Computed values

| Crystal | Symmetry | System | Method | Remark | Result |
|---|---|---|---|---|---|
| Ba2RuInO6 | No. 225 | Sn-for-In substitution, site fraction 1/4 | r2SCAN | not the ground state | substitution energy E_sub 0.3 eV |
| Zr6AuAg(100) surface | No. 139 | 11.2 Å slab | r2SCAN+D3(BJ) | - | computed energy band gap 0.0 eV |
| Ta2Co3Au2 | R-3m | (0001) surface, 13.3 Å film | LDA | doubtful: it includes the strain energy of another functional's geometry | surface energy 1.7 J m-2 |
| RbKMg2BiSb | No. 44 | - | r2SCAN+rVV10 | doubtful: it includes the strain energy of another functional's geometry | mixing energy relative to RbKMg2Bi2 and RbKMg2Sb2 in the P4mm structure 1.536 meV per atom |
| GaSe | P-6m2 | Sn substituting for Se (site 1 of 2), 1 in 16 | rev-vdW-DF2 | doubtful: it includes the strain energy of another functional's geometry | substitution energy E_sub 2.5 eV |
| BaMg2O3(100) surface | No. 71 | 7.1 Å slab | PBEsol | - | electron affinity χ 1.9 eV |
| Y3RuGa3Ge2 | P-62m | (10-10) surface, 11.9 Å film | r2SCAN | - | nearest-neighbor distance averaged over all atoms 2.710 Å; slab thickness d between the centres of the outermost atoms 10.63 Å; minimum atomic pair distance r_min 2.607 Å |
| PtIn2 | No. 225 | Ru-for-Pt substitution, site fraction 1/8 | TPSS | - | near-Fermi-level density of states (DOS, window half-width ≈ 0.4 eV) 0.423 states/eV per atom |
| Na2LiCoH6(11-20) surface | No. 164 | 7.5 Å slab | PBEsol | - | surface energy 0.4 J m-2 |
| ScCuGa2 | No. 123 | Hf-for-Sc substitution, site fraction 1/8 | r2SCAN+SOC | - | near-Fermi-level density of states (DOS, window half-width ≈ 0.4 eV) 0.439 states/eV per atom |
| monoclinic Pt3Si(110) surface | - | 9.1 Å slab | HSE06 | doubtful: it includes the strain energy of another functional's geometry | surface energy 1.6 J m-2 |
| Zr6B2CS3 | C2/m | - | PET-OMat-S (machine-learned potential) | - | mean atomic volume 16 A^3/atom |
| YSc6GaN8 | No. 25 | P-for-N substitution (site 4 of 8), site fraction 1/16 | HSE06 | - | unit-cell parameter a 4.577 Å; lattice parameter b 4.592 Å; cell length c 9.176 Å; mean distance between the dopant and its 6 nearest neighbours 2.431 Å; relative change in mean atomic volume 4.169 % |
| ordered Mg2Si0.25Sn0.75(111) surface | No. 221 | 11.5 Å slab | LDA | - | surface energy 0.6 J m-2 |
| SrAg6As2 | No. 123 | In-for-Ag substitution (site 1 of 3), site fraction 1/24 | PBEsol | - | substitution energy E_sub -0.4 eV |
| Sr2Cu | No. 140 | Mn-for-Cu substitution, site fraction 1/8 | r2SCAN+rVV10 | - | substitution energy E_sub 0.5 eV |
| TaMo3S4Te4 | No. 6 | Bi-for-Te substitution (site 3 of 4), site fraction 1/8 | HSE06 | doubtful: it includes the strain energy of another functional's geometry | substitution energy E_sub 1.1 eV |
| Zr2NiCu(001) surface | No. 11 | 11.9 Å slab | r2SCAN | - | near-Fermi-level density of states (DOS, window half-width ≈ 0.2 eV) 0.893 states/eV per atom |
| K2S3 | Cmc21 | (100) surface, 10.8 Å film | HSE06 | - | ionization potential 5.3 eV |
| calcium stannate | No. 14 | neutral Ca vacancy, 40-atom host supercell | PBEsol | - | average outward relaxation of the first-neighbor shell around the defect 0.153 Å; maximum host-atom displacement Δr_max 0.276 Å |
| Hf4Zr2GaSb2 | No. 38 | - | PBEsol | - | near-Fermi-level density of states (DOS, window half-width ≈ 0.4 eV) 0.406 states/eV per atom; G_Hill 66.31 GPa; polycrystalline Young's modulus (Hill) 169.7 GPa; highest zone-center phonon frequency of the computed cell 270.5 cm^-1; mixing energy relative to Hf6GaSb2 and Zr6GaSb2 in the P-62m structure -27.09 meV per atom; Voigt-Reuss-Hill Poisson ratio ν_VRH 0.279 |
| MnFe3Co | No. 44 | - | HSE06 | - | near-Fermi-level density of states (DOS, window half-width ≈ 0.2 eV) 0.348 states/eV per atom; electron spin polarization in an energy window around EF -44.24 % |
| Nb3W2Mo2 | R-3m | (10-11) surface, 3.8 Å film | optPBE-vdW | - | near-Fermi-level density of states (DOS, window half-width ≈ 0.2 eV) 1.301 states/eV per atom |
| ordered MoS1.25Se0.5Te0.25 | - | Sb-for-Se substitution (site 2 of 2) in a sheet, site fraction 1/8 | HSE06 | doubtful | electron affinity χ 4.9 eV |